Relaxed structures from a DFT study of H at the coincidence interface of Ir(111) with β-Si3N4(0001)

They can include metastable forms and reference structures, such as a clean host or a free molecule. Learned potentials proposed many of the starting structures, and made any amorphous part.

A periodic cell (HIr125N96Si72), relaxed in r2SCAN with the first 67 atoms held:
294
Lattice="13.5935 0 0 -6.7967 11.7723 0 -0.6622 -0.2067 22.9038" pbc="T T T"
Ir -0.175 1.789 1.442
Ir 5.171 1.795 1.435
Ir 10.735 1.868 1.389
Ir 0.954 4.197 1.37
Ir -2.969 6.338 1.383
Ir -3.002 11.196 1.44
Ir -0.253 11.193 1.434
Ir 9.219 4.051 1.47
Ir 7.773 6.46 1.53
Ir -0.32 6.565 1.455
Ir 2.485 6.605 1.521
Ir 5.256 11.116 1.526
Ir -1.621 4.132 1.635
Ir 3.691 4.161 1.587
Ir 6.486 4.155 1.584
Ir -4.312 8.729 1.578
Ir 1.13 8.877 1.57
Ir 3.842 8.855 1.643
Ir -5.702 11.151 1.582
Ir 2.544 11.29 1.57
Ir 2.469 1.737 1.694
Ir 7.839 1.787 1.68
Ir 5.148 6.513 1.658
Ir 6.515 8.815 1.656
Ir -1.596 8.893 1.679
Si 2.797 -0.15 20.997
N 4.523 0.003 20.964
N 11.264 1.145 21
N 2.027 1.412 20.97
N 6.979 1.462 20.963
Si 5.244 1.575 20.997
N 0.154 5.288 21.009
N 8.917 5.367 21.014
N -2.249 8.92 20.965
N 1.953 9.21 21.017
N 6.962 9.413 21.047
Si -1.275 10.36 20.984
Si -1.239 2.528 21.108
Si 9.57 3.732 21.108
N 4.636 4.958 21.062
Si -1.589 5.54 21.111
Si 5.614 6.447 21.135
Si 2.742 7.613 21.112
Si 5.185 9.518 21.121
N -2.284 3.933 21.216
N 4.514 7.858 21.194
N 8.872 -0.081 22.366
Si 10.645 0.282 22.378
Si 7.887 1.444 22.43
Si 1.595 2.211 22.436
N 4.719 2.359 22.413
N 2.426 3.825 22.381
Si 4.23 4.003 22.446
Si 1.222 5.179 22.379
Si 8.481 6.345 22.387
N 6.786 6.453 22.375
N 2.162 6.594 22.355
N -4.546 8.063 22.375
Si -2.733 8.147 22.429
Si -5.604 9.538 22.435
Si 1.342 10.043 22.408
N -0.333 10.408 22.403
N 4.593 10.528 22.363
N -4.419 10.777 22.409
N -0.151 2.511 22.5
N 9.013 2.805 22.5
N -2.12 6.487 22.5
Ir 11.979 1.021 3.641
Ir 1.07 5.695 3.636
Ir 9.273 5.685 3.649
Ir 3.86 0.969 3.744
Ir 6.496 0.969 3.749
Ir 5.145 3.344 3.749
Ir -4.333 10.391 3.745
Ir 1.104 10.443 3.742
Ir -1.625 10.465 3.746
Ir 1.077 0.987 3.806
Ir 9.269 1.028 3.813
Ir -0.263 3.34 3.784
Ir 2.425 3.341 3.827
Ir 7.899 3.365 3.785
Ir 10.617 3.358 3.801
Ir -1.617 5.698 3.79
Ir 3.772 5.71 3.783
Ir 6.525 5.684 3.787
Ir -2.971 8.032 3.808
Ir -0.254 8.049 3.775
Ir 7.904 8.027 3.77
Ir 2.434 8.076 3.771
Ir 5.166 8.062 3.827
Ir 6.547 10.42 3.802
Ir 3.835 10.452 3.764
Ir -0.282 0.199 6.014
Ir 2.438 0.203 5.992
Ir 5.163 0.214 6
Ir 7.884 0.211 5.966
Ir 10.621 0.198 5.987
Ir -1.631 2.539 5.971
Ir 1.076 2.553 6.002
Ir 3.807 2.557 5.979
Ir 6.541 2.564 5.974
Ir 9.259 2.584 5.996
Ir -2.995 4.927 5.974
Ir -0.248 4.906 5.966
Ir 2.445 4.929 5.964
Ir 5.148 4.901 5.972
Ir 7.884 4.937 5.983
Ir -4.363 7.263 5.954
Ir -1.616 7.257 5.961
Ir 1.12 7.273 5.975
Ir 3.794 7.276 6.01
Ir 6.523 7.264 6.015
Ir -5.701 9.624 5.975
Ir -2.996 9.623 5.962
Ir -0.27 9.634 5.963
Ir 2.449 9.636 5.972
Ir 5.176 9.629 6.024
Ir -1.612 4.138 8.148
Ir -0.256 6.478 8.128
Ir -1.629 8.827 8.133
Ir 1.086 8.83 8.142
Ir -0.279 1.752 8.249
Ir 2.457 1.755 8.223
Ir 5.187 1.785 8.171
Ir 7.909 1.786 8.17
Ir 10.638 1.788 8.212
Ir 1.091 4.141 8.194
Ir 3.798 4.134 8.188
Ir 6.534 4.134 8.184
Ir 9.256 4.153 8.213
Ir -3.052 6.52 8.195
Ir 5.148 6.461 8.188
Ir -4.357 8.825 8.221
Ir 3.782 8.832 8.193
Ir 6.511 8.84 8.226
Ir -5.725 11.207 8.229
Ir -2.978 11.171 8.154
Ir -0.244 11.201 8.198
Ir 2.459 11.196 8.164
Ir 2.413 6.481 8.347
Ir 7.895 6.512 8.255
Ir 5.159 11.162 8.325
Ir -1.667 5.794 10.242
Ir 3.891 0.939 10.341
Ir 9.281 0.999 10.324
Ir 2.445 3.334 10.336
Ir -0.273 8.019 10.269
Ir 5.073 7.993 10.335
Ir -1.521 10.386 10.327
Ir 6.686 1.009 10.404
Ir -0.241 3.261 10.412
Ir 5.212 3.303 10.43
Ir 7.938 3.349 10.418
Ir 10.675 3.406 10.408
Ir 6.527 5.69 10.391
Ir -4.318 10.444 10.363
Ir 1.144 10.386 10.411
Ir 11.892 0.934 10.475
Ir 1.158 1.044 10.494
Ir 3.8 5.561 10.479
Ir 9.205 5.792 10.498
Ir -2.957 8.124 10.471
Ir 7.841 8.104 10.472
Ir 6.577 10.414 10.502
Ir 0.966 5.619 10.585
Ir 2.312 7.997 10.662
Ir 3.786 10.353 10.668
N 2.199 9.647 11.989
Si 5.154 2.061 12.411
Si 9.342 3.752 12.43
N -2.32 8.63 12.356
H -1.3 8.66 12.378
N 7.01 9.336 12.365
Si 5.248 9.532 12.443
Si -0.888 11.306 12.402
Si -4.151 11.58 12.437
N 4.312 0.444 12.452
N 11.594 1.083 12.505
N 1.681 1.231 12.497
Si -1.176 2.575 12.493
N -2.421 3.844 12.503
N 0.139 5.426 12.531
N 8.986 5.414 12.526
Si -1.588 5.492 12.5
Si 5.781 6.32 12.474
Si 3.223 6.914 12.512
N 4.78 7.834 12.473
N 6.701 1.16 12.604
N 4.248 5.426 12.661
N 9.094 0.052 13.691
Si 1.608 10.207 13.664
N -0.184 10.392 13.742
Si 10.882 0.22 13.781
Si 7.975 1.401 13.83
Si 1.462 2.302 13.813
N 2.202 3.921 13.779
N -4.583 7.87 13.814
Si -2.845 7.965 13.833
Si -5.571 9.313 13.799
N 4.777 2.744 13.935
N 8.909 2.875 13.868
Si 3.901 4.246 13.922
Si 1.149 5.343 13.877
Si 8.376 6.249 13.869
N -2.11 6.369 13.92
N 2.233 6.755 13.915
N 4.755 10.363 13.883
N -4.506 10.688 13.885
N -0.239 2.625 13.951
N 6.629 6.327 13.957
N 4.542 0.042 15.179
N -2.251 8.879 15.233
N 2.02 9.311 15.154
Si -1.226 10.334 15.19
N 11.326 1.05 15.276
N 7.002 1.447 15.29
N 2.015 1.453 15.269
Si 5.246 1.691 15.28
Si -1.26 2.506 15.332
Si 9.507 3.742 15.302
N -2.323 3.914 15.302
N 0.181 5.388 15.334
N 8.828 5.368 15.324
Si -1.587 5.53 15.34
Si 5.564 6.431 15.344
Si 2.746 7.687 15.277
N 4.52 7.867 15.255
N 7.014 9.315 15.261
Si 5.254 9.486 15.298
Si -4.032 11.611 15.273
N 4.466 5.051 15.368
Si 1.527 10.161 16.641
N -0.242 10.311 16.648
N 9.047 0.007 16.673
Si 10.814 0.192 16.705
Si 8.003 1.441 16.716
Si 1.523 2.322 16.711
N 4.757 2.528 16.731
N 9.024 2.889 16.749
N 2.242 3.95 16.732
Si 1.199 5.392 16.739
Si 8.33 6.241 16.742
N 2.219 6.853 16.729
N -4.54 7.865 16.715
Si -2.772 8.047 16.699
Si -5.585 9.301 16.707
N 4.753 10.348 16.733
N -4.546 10.748 16.707
N -0.248 2.486 16.759
Si 4.004 4.143 16.77
N -2.058 6.421 16.763
N 6.559 6.42 16.773
N 4.522 0.012 18.105
N 11.321 1.047 18.149
N 2.01 1.449 18.145
N 7.011 1.458 18.148
N -2.261 8.895 18.133
N 2.011 9.297 18.11
Si -1.229 10.345 18.107
Si -4.044 11.6 18.143
Si 5.239 1.635 18.151
Si -1.241 2.495 18.197
Si 9.545 3.75 18.191
N -2.283 3.933 18.217
N 4.53 4.988 18.204
N 0.206 5.399 18.175
N 8.806 5.364 18.175
Si -1.562 5.557 18.202
Si 5.562 6.437 18.214
Si 2.748 7.68 18.175
N 4.514 7.865 18.198
N 7.006 9.323 18.155
Si 5.233 9.486 18.184
N -0.239 10.333 19.549
N 9.052 0.001 19.614
Si 10.817 0.196 19.586
Si 8.015 1.448 19.578
Si 1.521 2.32 19.583
N -0.251 2.482 19.638
N 4.746 2.498 19.585
N 9.041 2.899 19.634
N 2.254 3.945 19.645
Si 4.035 4.121 19.631
Si 1.202 5.381 19.601
Si 8.323 6.234 19.606
N -2.047 6.419 19.641
N 6.564 6.436 19.638
N 2.249 6.81 19.608
N -4.557 7.863 19.631
Si -2.783 8.038 19.573
Si -5.604 9.316 19.604
Si 1.521 10.144 19.568
N 4.731 10.348 19.615
N -4.55 10.74 19.575

A slab (HIr125N96Si72), relaxed in r2SCAN with the first 67 atoms held:
294
Lattice="13.5935 0 0 -6.7967 11.7723 0 0 0 34.08" pbc="T T F"
N 4.512 0.007 15.265
N 11.263 1.143 15.309
N 2.021 1.412 15.267
N 6.974 1.462 15.267
Si 5.238 1.579 15.294
N 4.63 4.959 15.343
N 0.153 5.286 15.309
N 8.916 5.365 15.309
N -2.256 8.92 15.267
N 1.944 9.202 15.343
N 6.962 9.406 15.343
Si -1.286 10.365 15.294
Si -4.009 11.622 15.294
Si -1.24 2.526 15.41
Si 9.57 3.73 15.41
Si -1.59 5.539 15.41
Si 5.612 6.444 15.424
Si 2.74 7.608 15.424
Si 5.184 9.514 15.424
N 11.308 3.931 15.517
N 4.512 7.856 15.495
Si 10.638 0.276 16.682
Si 7.883 1.437 16.733
Si 1.588 2.211 16.733
N 4.718 2.366 16.71
N 2.419 3.825 16.675
Si 4.221 4.007 16.731
Si 1.216 5.178 16.682
Si 8.479 6.34 16.682
N 6.784 6.451 16.665
N 2.16 6.59 16.665
N -4.545 8.058 16.675
Si -2.731 8.146 16.733
Si 7.99 9.528 16.731
Si 1.325 10.032 16.731
N -0.345 10.422 16.71
N 4.593 10.525 16.665
N -4.431 10.778 16.71
N 2.068 11.683 16.675
N -0.155 2.509 16.801
N 9.012 2.798 16.801
N -2.118 6.487 16.801
Ir 4.514 1.592 18.641
Ir 10.074 1.666 18.585
Ir 0.295 3.995 18.585
Ir 9.963 6.134 18.585
Ir -3.658 10.989 18.641
Ir -0.913 10.986 18.641
Ir -0.835 1.588 18.661
Ir 8.554 3.848 18.661
Ir 7.115 6.255 18.73
Ir -0.98 6.359 18.661
Ir 1.825 6.401 18.73
Ir 4.596 10.91 18.73
Ir 11.308 3.931 18.84
Ir 3.032 3.961 18.783
Ir 5.827 3.951 18.783
Ir 8.624 8.521 18.783
Ir 0.473 8.669 18.783
Ir 7.236 10.947 18.783
Ir 1.879 11.084 18.783
Ir 1.815 1.53 18.889
Ir 7.179 1.582 18.889
Ir 4.49 6.31 18.857
Ir 3.184 8.647 18.857
Ir 5.862 8.61 18.857
Ir -2.255 8.682 18.889
H -2.859 8.811 5.931
N 4.497 0.013 6.508
N 11.308 3.922 6.522
N 4.521 7.85 6.515
N 11.287 1.077 6.719
N 2.032 1.443 6.717
N 6.974 1.387 6.72
N 4.488 5.01 6.716
N 0.186 5.343 6.726
N 8.864 5.369 6.713
N -2.272 8.946 6.747
N 2.079 9.289 6.718
N 6.989 9.262 6.712
Si -1.232 10.328 6.693
Si 5.384 1.452 6.939
Si 2.822 0.071 6.97
Si 12.12 2.424 6.961
Si 9.607 3.967 6.957
Si -1.396 5.362 6.973
Si 5.324 6.355 6.955
Si 2.821 7.891 6.958
Si 5.403 9.302 6.957
Si 10.796 0.187 8.063
Si 8 1.419 8.057
Si 1.525 2.318 8.061
N 4.709 2.47 8.14
N 2.243 3.931 8.084
Si 3.999 4.119 8.06
Si 1.209 5.359 8.067
Si 8.319 6.228 8.057
N 9.043 7.853 8.052
Si -2.813 8.016 8.125
Si 7.993 9.293 8.063
Si 1.534 10.151 8.061
N -0.254 10.316 8.128
N -4.504 10.711 8.142
N 2.246 11.769 8.083
N -0.261 2.537 8.159
N 9.078 2.868 8.152
N -2.089 6.386 8.164
N 6.543 6.453 8.152
N 2.291 6.792 8.158
N 4.713 10.307 8.155
N 4.513 0.012 9.521
N 11.331 1.011 9.579
N 1.971 1.443 9.572
N 7.027 1.478 9.57
Si 5.261 1.639 9.603
Si -1.251 2.463 9.628
Si 9.52 3.761 9.624
N 11.306 3.93 9.555
N 4.534 4.942 9.577
N 0.229 5.411 9.583
N 8.77 5.368 9.574
Si -1.532 5.552 9.638
Si 5.549 6.389 9.625
Si 2.73 7.685 9.627
N 4.515 7.851 9.552
N -2.266 8.863 9.563
N 1.987 9.286 9.58
N 7.024 9.327 9.577
Si 5.258 9.481 9.626
Si -1.246 10.323 9.568
Si -4.066 11.612 9.608
N 9.044 0.001 11.021
Si 10.805 0.184 11.018
Si 8.007 1.436 11.007
Si 1.522 2.316 11.008
N -0.252 2.488 11.047
N 4.75 2.502 11.018
N 9.04 2.889 11.045
N 2.247 3.933 11.022
Si 4.01 4.119 11.018
Si 1.211 5.368 11.02
Si 8.315 6.235 11.015
N -2.052 6.416 11.049
N 6.548 6.409 11.043
N 2.245 6.812 11.046
N 9.042 7.853 11.009
Si -2.79 8.035 11.014
Si 7.999 9.289 11.019
Si 1.522 10.154 11.014
N -0.251 10.324 11.002
N 4.748 10.338 11.044
N -4.559 10.735 11.02
N 4.512 0.008 12.422
N 1.999 1.442 12.444
N 7.011 1.463 12.443
N -2.273 8.888 12.441
Si -1.241 10.343 12.443
N 11.323 1.043 12.456
Si 5.238 1.63 12.452
Si -1.247 2.49 12.496
Si 9.542 3.75 12.494
N 11.308 3.931 12.501
N 4.529 4.974 12.463
N 0.208 5.389 12.458
N 8.801 5.361 12.454
Si -1.557 5.549 12.499
Si 5.556 6.422 12.496
Si 2.748 7.667 12.497
N 4.512 7.855 12.494
N 2.004 9.28 12.462
N 7 9.309 12.462
Si 5.23 9.476 12.496
Si -4.051 11.598 12.454
Si 10.814 0.194 13.898
Si 8.011 1.444 13.881
Si 1.517 2.318 13.882
N -0.255 2.484 13.932
N 4.743 2.499 13.876
N 9.04 2.897 13.932
N 2.251 3.94 13.931
Si 4.032 4.121 13.908
Si 1.199 5.372 13.899
Si 8.32 6.227 13.897
N -2.047 6.414 13.933
N 6.56 6.425 13.918
N 2.25 6.797 13.919
N 9.033 7.855 13.927
Si -2.789 8.032 13.882
Si 7.986 9.306 13.909
Si 1.517 10.138 13.907
N -0.244 10.333 13.871
N 4.727 10.344 13.918
N -4.558 10.733 13.876
N 2.252 11.77 13.931
Ir 11.317 0.819 20.842
Ir 0.403 5.487 20.844
Ir 8.613 5.475 20.843
Ir 0.422 0.786 20.996
Ir 3.198 0.764 20.951
Ir 5.829 0.762 20.952
Ir 8.602 0.817 21.022
Ir -0.931 3.138 21.004
Ir 1.762 3.138 21.02
Ir 4.485 3.136 20.956
Ir 9.948 3.147 21.004
Ir 7.237 3.155 20.995
Ir -2.279 5.496 21.004
Ir 3.113 5.493 20.971
Ir 5.866 5.467 20.985
Ir -3.624 7.824 21.019
Ir -0.919 7.839 20.997
Ir 7.252 7.818 20.971
Ir 1.772 7.87 20.983
Ir 4.512 7.851 21.019
Ir -4.985 10.185 20.954
Ir 0.444 10.232 20.955
Ir 3.17 10.242 20.973
Ir 5.899 10.217 20.986
Ir -2.286 10.257 20.953
Ir 1.791 -0.001 23.196
Ir 4.512 0.003 23.217
Ir 7.23 0.009 23.179
Ir 9.955 -0.001 23.189
Ir 0.422 2.351 23.202
Ir 3.149 2.354 23.18
Ir 5.869 2.363 23.196
Ir 8.591 2.372 23.204
Ir 11.303 2.352 23.188
Ir -0.918 4.71 23.185
Ir 1.793 4.722 23.189
Ir 4.499 4.707 23.186
Ir 7.221 4.724 23.196
Ir 9.948 4.72 23.185
Ir -2.273 7.059 23.204
Ir 0.449 7.069 23.196
Ir 3.142 7.075 23.193
Ir 5.87 7.054 23.193
Ir 8.582 7.062 23.19
Ir -3.638 9.418 23.178
Ir -0.92 9.421 23.196
Ir 1.795 9.436 23.186
Ir 4.526 9.426 23.194
Ir 7.243 9.414 23.186
Ir 5.867 11.762 23.195
Ir 1.791 1.57 25.412
Ir 4.506 1.572 25.39
Ir 7.227 1.578 25.413
Ir 9.952 1.58 25.393
Ir 12.665 1.572 25.403
Ir 0.427 3.929 25.391
Ir 3.143 3.927 25.394
Ir 5.871 3.93 25.4
Ir 8.589 3.933 25.403
Ir 11.309 3.928 25.404
Ir -0.921 6.281 25.403
Ir 1.788 6.282 25.404
Ir 4.51 6.282 25.403
Ir 7.235 6.279 25.404
Ir 9.953 6.277 25.393
Ir -2.279 8.638 25.413
Ir 0.435 8.637 25.401
Ir 3.154 8.639 25.401
Ir 5.874 8.636 25.402
Ir 8.597 8.629 25.395
Ir -3.639 10.988 25.391
Ir -0.924 10.999 25.39
Ir 1.797 11.002 25.396
Ir 4.514 10.998 25.404
Ir 7.23 10.991 25.4
Ir 0.436 0.785 27.582
Ir 3.156 0.786 27.575
Ir 5.869 0.786 27.576
Ir 8.59 0.795 27.575
Ir 11.304 0.787 27.575
Ir -0.929 3.146 27.576
Ir 1.787 3.139 27.573
Ir 4.513 3.146 27.56
Ir 7.228 3.143 27.579
Ir 9.953 3.146 27.577
Ir -2.284 5.491 27.577
Ir 0.439 5.495 27.576
Ir 3.149 5.498 27.569
Ir 5.871 5.494 27.576
Ir 8.591 5.501 27.576
Ir -3.638 7.85 27.573
Ir 7.231 7.848 27.569
Ir -0.926 7.855 27.579
Ir 1.79 7.852 27.575
Ir 4.512 7.852 27.576
Ir -5.006 10.206 27.56
Ir -2.284 10.209 27.578
Ir 0.437 10.205 27.56
Ir 3.155 10.209 27.569
Ir 5.876 10.21 27.575

A slab (HIr125N96Si72), relaxed in r2SCAN with the first 67 atoms held:
294
Lattice="13.5935 0 0 -6.7967 11.7723 0 0 0 34.08" pbc="T T F"
N 4.512 0.007 15.265
N 11.263 1.143 15.309
N 2.021 1.412 15.267
N 6.974 1.462 15.267
Si 5.238 1.579 15.294
N 4.63 4.959 15.343
N 0.153 5.286 15.309
N 8.916 5.365 15.309
N -2.256 8.92 15.267
N 1.944 9.202 15.343
N 6.962 9.406 15.343
Si -1.286 10.365 15.294
Si -4.009 11.622 15.294
Si -1.24 2.526 15.41
Si 9.57 3.73 15.41
Si -1.59 5.539 15.41
Si 5.612 6.444 15.424
Si 2.74 7.608 15.424
Si 5.184 9.514 15.424
N 11.308 3.931 15.517
N 4.512 7.856 15.495
Si 10.638 0.276 16.682
Si 7.883 1.437 16.733
Si 1.588 2.211 16.733
N 4.718 2.366 16.71
N 2.419 3.825 16.675
Si 4.221 4.007 16.731
Si 1.216 5.178 16.682
Si 8.479 6.34 16.682
N 6.784 6.451 16.665
N 2.16 6.59 16.665
N -4.545 8.058 16.675
Si -2.731 8.146 16.733
Si 7.99 9.528 16.731
Si 1.325 10.032 16.731
N -0.345 10.422 16.71
N 4.593 10.525 16.665
N -4.431 10.778 16.71
N 2.068 11.683 16.675
N -0.155 2.509 16.801
N 9.012 2.798 16.801
N -2.118 6.487 16.801
Ir 4.514 1.592 18.641
Ir 10.074 1.666 18.585
Ir 0.295 3.995 18.585
Ir 9.963 6.134 18.585
Ir -3.658 10.989 18.641
Ir -0.913 10.986 18.641
Ir -0.835 1.588 18.661
Ir 8.554 3.848 18.661
Ir 7.115 6.255 18.73
Ir -0.98 6.359 18.661
Ir 1.825 6.401 18.73
Ir 4.596 10.91 18.73
Ir 11.308 3.931 18.84
Ir 3.032 3.961 18.783
Ir 5.827 3.951 18.783
Ir 8.624 8.521 18.783
Ir 0.473 8.669 18.783
Ir 7.236 10.947 18.783
Ir 1.879 11.084 18.783
Ir 1.815 1.53 18.889
Ir 7.179 1.582 18.889
Ir 4.49 6.31 18.857
Ir 3.184 8.647 18.857
Ir 5.862 8.61 18.857
Ir -2.255 8.682 18.889
H -0.36 10.305 5.464
N 11.31 3.939 6.527
N 4.528 7.843 6.521
N -2.284 11.771 6.515
Si -1.248 10.224 6.629
N 11.295 1.093 6.73
N 2.036 1.414 6.734
N 6.984 1.449 6.728
N 4.492 5.008 6.723
N 0.185 5.338 6.732
N 8.849 5.367 6.727
N -2.259 8.912 6.741
N 2.122 9.303 6.739
N 6.985 9.256 6.725
Si 5.389 1.42 6.933
Si 2.856 0.045 6.952
Si 12.124 2.445 6.961
Si 9.609 3.976 6.96
Si -1.401 5.4 6.958
Si 5.335 6.35 6.953
Si 2.828 7.886 6.956
Si 5.401 9.302 6.956
N 9.049 0.01 8.093
Si 10.799 0.192 8.062
Si 8.001 1.433 8.054
Si 1.532 2.304 8.056
N 4.711 2.458 8.141
N 2.247 3.924 8.09
Si 4.006 4.102 8.056
Si 1.211 5.353 8.064
Si 8.328 6.243 8.065
N 9.038 7.854 8.095
Si -2.795 8.068 8.054
Si 8.009 9.289 8.06
Si 1.518 10.166 8.056
N -0.244 10.344 8.113
N -0.257 2.54 8.167
N 9.093 2.873 8.164
N -2.098 6.386 8.17
N 6.543 6.45 8.163
N 2.292 6.79 8.162
N 4.718 10.313 8.161
N -4.505 10.713 8.15
N 4.516 0.009 9.543
Si -1.241 10.307 9.533
N 11.337 1.013 9.589
N 1.974 1.44 9.583
N 7.029 1.487 9.579
Si 5.26 1.631 9.597
Si -1.248 2.468 9.627
Si 9.526 3.764 9.626
N 11.31 3.93 9.578
N 4.535 4.939 9.582
N 0.23 5.41 9.588
N 8.771 5.366 9.589
Si -1.536 5.562 9.624
Si 5.547 6.39 9.622
Si 2.729 7.692 9.621
N 4.515 7.853 9.568
N -2.269 8.864 9.58
N 1.989 9.291 9.586
N 7.024 9.33 9.586
Si 5.262 9.483 9.623
Si -4.058 11.606 9.601
N 9.045 0.002 11.038
Si 10.806 0.184 11.013
Si 8.008 1.438 11.002
Si 1.524 2.314 11.004
N 4.75 2.5 11.025
N 2.248 3.933 11.038
Si 4.013 4.115 11.011
Si 1.211 5.37 11.013
Si 8.316 6.237 11.013
N 9.04 7.852 11.037
Si -2.787 8.039 10.999
Si 8.001 9.29 11.013
Si 1.514 10.154 11.005
N -0.252 10.325 11.002
N -4.56 10.736 11.029
N -0.25 2.489 11.057
N 9.044 2.889 11.056
N -2.052 6.413 11.056
N 6.546 6.409 11.052
N 2.246 6.815 11.051
N 4.748 10.339 11.052
N 4.512 0.008 12.442
Si 5.238 1.627 12.447
N -2.273 8.886 12.449
Si -1.241 10.34 12.429
Si -4.049 11.596 12.449
N 11.324 1.042 12.463
N 2 1.442 12.452
N 7.012 1.465 12.45
Si -1.246 2.491 12.493
Si 9.544 3.75 12.493
N 11.309 3.931 12.523
N 4.529 4.973 12.469
N 0.21 5.389 12.463
N 8.799 5.36 12.464
Si -1.557 5.55 12.492
Si 5.556 6.423 12.492
Si 2.748 7.669 12.492
N 4.512 7.856 12.513
N 2.003 9.281 12.467
N 6.999 9.31 12.47
Si 5.231 9.476 12.493
Si 10.814 0.192 13.889
Si 8.012 1.446 13.873
Si 1.515 2.318 13.874
N -0.255 2.484 13.943
N 4.744 2.498 13.885
N 9.041 2.897 13.943
N 2.252 3.94 13.949
Si 4.032 4.118 13.898
Si 1.201 5.373 13.889
Si 8.318 6.229 13.889
N -2.046 6.412 13.943
N 6.559 6.426 13.928
N 2.251 6.798 13.928
N 9.033 7.855 13.948
Si -2.786 8.03 13.872
Si 7.989 9.308 13.899
Si 1.512 10.139 13.896
N -0.246 10.334 13.879
N 4.727 10.343 13.928
N -4.558 10.734 13.886
N 2.251 11.77 13.949
Ir 11.318 0.818 20.844
Ir 0.403 5.488 20.846
Ir 8.611 5.475 20.845
Ir 0.423 0.787 20.996
Ir 3.198 0.764 20.951
Ir 5.829 0.762 20.952
Ir 8.603 0.817 21.021
Ir -0.931 3.137 21.002
Ir 1.762 3.138 21.019
Ir 4.486 3.135 20.955
Ir 9.948 3.147 21.003
Ir 7.238 3.154 20.995
Ir -2.278 5.496 21.002
Ir 3.112 5.494 20.969
Ir 5.866 5.466 20.983
Ir -3.623 7.824 21.018
Ir -0.919 7.839 20.997
Ir 7.252 7.816 20.969
Ir 1.772 7.871 20.982
Ir 4.512 7.851 21.02
Ir -4.984 10.186 20.953
Ir 0.443 10.232 20.955
Ir 3.172 10.243 20.971
Ir 5.9 10.216 20.984
Ir -2.286 10.257 20.953
Ir 1.791 -0.001 23.196
Ir 4.513 0.003 23.216
Ir 7.231 0.009 23.178
Ir 0.423 2.35 23.202
Ir 3.149 2.354 23.179
Ir 5.87 2.362 23.197
Ir 8.591 2.371 23.204
Ir 11.304 2.352 23.186
Ir -0.918 4.709 23.183
Ir 1.794 4.721 23.188
Ir 4.5 4.707 23.186
Ir 7.221 4.723 23.196
Ir 9.948 4.719 23.184
Ir -2.272 7.059 23.203
Ir 0.45 7.069 23.196
Ir 3.143 7.075 23.193
Ir 5.87 7.053 23.192
Ir 8.582 7.062 23.189
Ir -3.638 9.418 23.177
Ir -0.92 9.42 23.196
Ir 1.795 9.435 23.186
Ir 4.526 9.425 23.194
Ir 7.243 9.414 23.185
Ir 3.159 11.771 23.188
Ir 5.868 11.761 23.195
Ir 1.792 1.57 25.412
Ir 4.506 1.571 25.39
Ir 7.228 1.578 25.412
Ir 9.953 1.58 25.392
Ir 12.666 1.571 25.402
Ir 0.428 3.928 25.39
Ir 3.143 3.926 25.393
Ir 5.871 3.93 25.399
Ir 8.59 3.932 25.402
Ir 11.309 3.928 25.402
Ir -0.921 6.28 25.403
Ir 1.789 6.281 25.404
Ir 4.511 6.282 25.402
Ir 7.236 6.278 25.403
Ir 9.953 6.277 25.392
Ir -2.279 8.637 25.412
Ir 0.436 8.636 25.4
Ir 3.154 8.639 25.4
Ir 5.874 8.635 25.401
Ir 8.598 8.629 25.394
Ir -3.638 10.987 25.39
Ir -0.924 10.998 25.39
Ir 1.798 11.001 25.394
Ir 4.514 10.998 25.403
Ir 7.23 10.99 25.399
Ir 0.437 0.784 27.581
Ir 3.156 0.786 27.575
Ir 5.87 0.786 27.576
Ir 8.591 0.794 27.574
Ir 11.305 0.786 27.574
Ir -0.929 3.146 27.575
Ir 1.788 3.138 27.572
Ir 4.514 3.145 27.559
Ir 7.228 3.143 27.578
Ir 9.954 3.146 27.576
Ir -2.284 5.491 27.576
Ir 0.439 5.495 27.575
Ir 3.15 5.498 27.568
Ir 5.872 5.494 27.575
Ir 8.591 5.5 27.575
Ir -3.637 7.849 27.572
Ir 7.232 7.848 27.568
Ir -0.925 7.854 27.578
Ir 1.79 7.851 27.574
Ir 4.513 7.852 27.575
Ir -5.006 10.206 27.559
Ir -2.284 10.209 27.577
Ir 0.438 10.204 27.559
Ir 3.155 10.208 27.568
Ir 5.876 10.209 27.574
